{"compound": "CuSbSe", "space_group": "No. 198", "system": "recoil-free γ-ray resonance absorption by antimony-121", "method": "r²SCAN", "Sb IS vs. InSb [mm/s]": -3.37, "Mössbauer quadrupole coupling of antimony [mm/s]": -10.38, "electric field gradient (EFG) V_zz at antimony nuclei [×10²¹ V/m²]": 23.7, "electric field gradient asymmetry η at the antimony nucleus": 0.00}
{"compound": "Ba8Sb", "space_group": "No. 139", "system": "recoil-free γ-ray resonance absorption by antimony-121", "method": "r²SCAN", "Sb IS vs. InSb [mm/s]": 0.59, "Mössbauer quadrupole coupling of antimony [mm/s]": 6.58, "electric field gradient (EFG) V_zz at antimony nuclei [×10²¹ V/m²]": -15.0, "electric field gradient asymmetry η at the antimony nucleus": 0.07}
{"compound": "Pt5SrSb2", "space_group": "No. 71", "system": "recoil-free γ-ray resonance absorption by antimony-121", "method": "r²SCAN", "Sb IS vs. InSb [mm/s]": 2.13, "Mössbauer quadrupole coupling of antimony [mm/s]": -7.35, "electric field gradient (EFG) V_zz at antimony nuclei [×10²¹ V/m²]": 16.8, "electric field gradient asymmetry η at the antimony nucleus": 0.12}
{"compound": "Na2KSbBr6", "space_group": "No. 146", "system": "recoil-free γ-ray resonance absorption by antimony-121", "method": "r2SCAN+rVV10", "Sb IS vs. InSb [mm/s]": -9.69, "Mössbauer quadrupole coupling of antimony [mm/s]": 0.58, "electric field gradient (EFG) V_zz at antimony nuclei [×10²¹ V/m²]": -1.32, "electric field gradient asymmetry η at the antimony nucleus": 0.00}
{"compound": "Pd7InSb2As2", "space_group": "I4/mmm", "system": "121Sb Mössbauer spectrum", "method": "r²SCAN", "Sb IS vs. InSb [mm/s]": -1.66, "Mössbauer quadrupole coupling of antimony [mm/s]": 3.55, "electric field gradient (EFG) V_zz at antimony nuclei [×10²¹ V/m²]": -8.11, "electric field gradient asymmetry η at the antimony nucleus": 0.00}
{"compound": "AgBa4Sb3O12", "space_group": "No. 229", "system": "recoil-free γ-ray resonance absorption by antimony-121", "method": "r²SCAN", "Sb IS vs. InSb [mm/s]": 6.08, "Mössbauer quadrupole coupling of antimony [mm/s]": 13.60, "electric field gradient (EFG) V_zz at antimony nuclei [×10²¹ V/m²]": -31.0, "electric field gradient asymmetry η at the antimony nucleus": 0.00}
{"compound": "Y5SbTe4", "space_group": "No. 139", "system": "recoil-free γ-ray resonance absorption by antimony-121", "method": "r2SCAN+rVV10", "Sb IS vs. InSb [mm/s]": 1.69, "Mössbauer quadrupole coupling of antimony [mm/s]": 1.63, "electric field gradient (EFG) V_zz at antimony nuclei [×10²¹ V/m²]": -3.72, "electric field gradient asymmetry η at the antimony nucleus": 0.00}
{"compound": "CaEu2SbO6", "space_group": "P21/c", "system": "121Sb Mössbauer spectrum", "method": "r²SCAN", "Sb IS vs. InSb [mm/s]": 8.17, "Mössbauer quadrupole coupling of antimony [mm/s]": 0.93, "electric field gradient (EFG) V_zz at antimony nuclei [×10²¹ V/m²]": -2.12, "electric field gradient asymmetry η at the antimony nucleus": 0.69}